Formula  Symmetry  Functional  Volumetric mass density [g cm⁻³]  Energy above the convex hull of competing phases [meV per atom]  Atomization energy per atom [eV per atom]
MgCu2SiSe2S2  C2  r2SCAN+rVV10  4.18  27  4.03
magnesium metaborate  I-4  r2SCAN  3.15  50  6.35